formula  symmetry  case  theory  result
tetragonal SrCdIn2Sn  I4mm  -  r2SCAN+rVV10  mean density of states in a window of roughly ±0.2 eV centred on EF 0.277 states/eV per atom
SnGeSSe  R3m  +4.5% biaxial strain in the (0001) plane  HSE06  computed minimum vertical band gap 0.562 eV